Simulation summary

PBEsol on HSE06 geometries gives Ge on Y's site in cubic Y2O3 [Ia-3] (charge 0, spin 1/2, on the Y site with 6 O at a mean 2.28 Å, about C3 symmetry, nucleus: Y with 6 O at 2.27 to 2.32 Å, 5.45 Å from the atom with the most spin, mean of 3 alike) (remark: this charge is never the stable one) a Voronoi spin population of the atom of 0.001 electrons. HSE06 predicts that a Mg$_{\mathrm{Si}}$-C$_{\mathrm{Si}}$ pair in 4H-CSi [P6$_3$mc] (4H polytype, charge -1, spin 1/2, on the quasi-cubic site of Si and the quasi-cubic site of Si, about C1 symmetry, nucleus: Si with 4 C at 1.87 to 1.92 Å, 4.29 Å from the atom with the most spin) has a Voronoi spin population of the atom of 0.013 electrons, a local s-channel spin population (PAW-sphere projection) of 0.001 electrons, an atomic p spin population ρ$_p$ (PAW sphere) of 0.008 electrons and a N$_d$↑ − N$_d$↓ in the atom's PAW sphere of 0.002 electrons. PBEsol on HSE06 geometries gives F on O's site next to Zr on Hf's site in HfO2 [Pca21] (charge 0, spin 1/2, on the O site with 3 Hf at a mean 2.10 Å, about C1 symmetry, nucleus: F with 1 Zr at 2.21 Å, 2 Hf at 2.24 to 2.26 Å and 1 O at 2.45 Å, part of the defect, 2.21 Å from the atom with the most spin) (remark: the electron may be partly the host's own) a Voronoi spin population of the atom of 0.016 electrons. DD-PBE0 on HSE06 geometries gives a Sr$_{\mathrm{Hf}}$-Mg$_{\mathrm{Hf}}$ pair in HfO$_4$Zr [Pc] (polar orthorhombic phase, Hf and Zr in alternate (001) planes, charge -1, spin 1/2, about C1 symmetry, nucleus: Sr with 7 O at 2.32 to 2.49 Å, part of the defect, 3.2 Å from the atom with the most spin) (remark: this charge is never the stable one) a Voronoi spin population of the atom of 0.010 electrons. DD-PBE0 on HSE06 geometries gives a Cr$_{\mathrm{i}}$-Ga$_{\mathrm{Si}}$ pair in Si (charge +1, spin 2, about Cs symmetry, nucleus: Si with 4 Si at 2.33 to 2.36 Å, 4.88 Å from the atom with the most spin) a Voronoi spin population of the atom of 0.023 electrons. HSE06 predicts that Ca on Al's site next to Ca on Al's site in wurtzite AlN [P63mc] (charge +1, spin 3/2, about C1 symmetry, nucleus: Al with 4 N at 1.85 to 1.90 Å, 3.54 Å from the atom with the most spin) (remark: the ground state is unsure) has a Voronoi spin population of the atom of -0.006 electrons, a local s-channel spin population (PAW-sphere projection) of -0.003 electrons, an atomic p spin population ρ$_p$ (PAW sphere) of -0.006 electrons and a N$_d$↑ − N$_d$↓ in the atom's PAW sphere of 0.003 electrons. PBEsol on HSE06 geometries predicts that a F$_{\mathrm{O}}$-C$_{\mathrm{O}}$ pair in corundum (Al$_2$O$_3$) (charge +1, spin 1, about C1 symmetry, nucleus: Al with 5 O at 1.82 to 2.09 Å and 1 C at 2.10 Å, 2.1 Å from the atom with the most spin) (remark: the ground state is unsure) has a Voronoi spin population of the atom of 0.052 electrons. PBEsol on HSE06 geometries predicts that Ta on Zr's site next to interstitial H in monoclinic ZrO2 [P21/c] (charge +1, spin 1/2, about C1 symmetry, nucleus: Zr with 7 O at 2.05 to 2.28 Å, 3.43 Å from the atom with the most spin) (remark: this charge is never the stable one) has a Voronoi spin population of the atom of 0.009 electrons. PBEsol on HSE06 geometries predicts that B on Ga's site next to Ga on As's site in zinc-blende GaAs [F-43m] (charge -1, spin 1/2, about Cs symmetry, nucleus: As with 4 Ga at 2.45 to 2.46 Å, 4.1 Å from the atom with the most spin, mean of 2 alike) has a Voronoi spin population of the atom of 0.018 electrons.